DFT results

We ran r2SCAN on the (111) surface of α-Fe6Ga5 and found that its surface formation energy is 1.64 J/m².
We ran r2SCAN on Ti3O (space group P-31c, No. 163) and found that its magnetic moment is 0.00 μ_B/atom.
When chalcopyrite cadmium silicon arsenide is calculated with HSE06+D3, the E_f is -0.15 eV atom⁻¹. As measured, it has a formation enthalpy of -74.5 kJ/mol.
When In3Te2 (space group R-3m, No. 166) is calculated with r2SCAN, the theoretical density is 6.43 g/cc, the energy above the convex hull of competing phases is 35 meV/atom and the DOS at the Fermi level is 0.33 per eV per atom.
When rock-salt neodymium antimonide is calculated with r2SCAN, the r2SCAN electron-phonon resistivity at 300 K in the lowest-resistivity direction is 27.40 micro-ohm cm.
We ran optB86b-vdW on ScSe3 (space group Cmcm, No. 63) and found that its theoretical density is 5.54 g/cc, its energy above the convex hull of competing phases is 34 meV/atom and its DOS at the Fermi level is 0.19 per eV per atom.
We ran G0W0@r²SCAN (with r²SCAN's spin-orbit coupling added) on CdAl4As4S (space group Cm, No. 8) and found that its calculated minimum direct band gap (G0W0+SOC) is 2.78 eV and its calculated difference between the direct and fundamental band gaps (G0W0+SOC) is 0.04 eV.
When Ba3Hf2O7 (space group I4/mmm) is calculated with B3LYP, the E_f is -3.50 eV atom⁻¹.